First-principles data

r2SCAN gives SrCsCO₃F in P6̄m2 ((112̄0) plane strained biaxially by -2%) an average electron effective mass of 0.53 m_e.
PET-OMat-S (machine-learned potential) predicts that Pd₄W in R3̄m has a Voigt–Reuss–Hill shear modulus of 54.84 GPa, a Hill-averaged Young's modulus of 149.8 GPa, a C11 of 273.6 GPa, a C12 of 178.8 GPa, a C13 of 109.2 GPa and a C33 of 326.6 GPa.
r2SCAN predicts that AlW₂V₃ in P4/mmm has a bulk elastic modulus of 211 GPa.
WC gives BaPbMnZn2As2O2 in I4mm (remark: doubtful: it includes the strain energy of another functional's geometry) a formation energy from the elements of -1.04 eV atom⁻¹.